titanium-doped R3m InGaZnO<sub>4</sub> with a dopant concentration of 1.4×10²¹ cm⁻³ (11.1% of the indium sites), crystal with Ga and Zn in separate layers, periodic array of neutral dopants, at the undoped r2SCAN lattice, no spin-orbit coupling by DFT (r2SCAN) (remark: not checked against measurements; its carriers are neither clearly free nor bound) => mean energy of the third-lowest majority-spin Ti d level in the conduction band (above the valence band edge) 3.39 eV, bottom of the third-lowest majority-spin Ti d level in the conduction band (above the valence band edge) 3.35 eV, top of the third-lowest majority-spin Ti d level in the conduction band (above the valence band edge) 3.41 eV, filling of the third-lowest majority-spin Ti d level in the conduction band 0.0 %, share on Ti of the third-lowest majority-spin Ti d level in the conduction band 84 %